Calculated properties

| Formula | Symmetry | Case | Functional | E_vac − EF [eV] |
|---|---|---|---|---|
| Nb3 Ti4 | I4/mmm, tetragonal | (1 1 0) face, film thickness 9.2 Å | PBEsol | 4.61 |
| AgCu2Al | Pmmn | (100) surface, 4.3 Å film | r2SCAN | 4.46 |
| V4Pd5 | I4/mmm | (001) surface, 7.4 Å film | PBEsol | 4.51 |
| Cu2 Pt1 | - | (001)-cut slab, ca. 11 Å thick | HSE06 | 5.27 |
| In2 Rh2 Zn1 | P4/mbm, tetragonal | (1 0 0) face, film thickness 9.8 Å | PBEsol | 4.35 |
| MoIrAl | - | (001) film, about 11 Å thick ({10-10} on the underlying hexagonal axes) | rev-vdW-DF2 | 5.16 |
| Al2 C2 Nb1 Zr3 | P3m1, trigonal | (11-20) face, film thickness 6.5 Å | r2SCAN | 3.01 |
| Zr2Ta3Si4 | P21/c | (010) surface, 6.8 Å film | r2SCAN | 3.62 |
| Ag1 Ca1 Ge2 | Pnma, orthorhombic | (1 1 0) face, film thickness 9.2 Å | HSE06 | 4.05 |
| Cu1 Mg2 Y2 | Ibam, orthorhombic | (1 0 0) face, film thickness 12.7 Å | r2SCAN | 2.85 |
| CrN2 | P-6m2 | (11-20) surface, 6.7 Å film | PBEsol | 3.50 |
| FePt2 | I4/mmm | (110) surface, 9.6 Å film | HSE06 | 4.98 |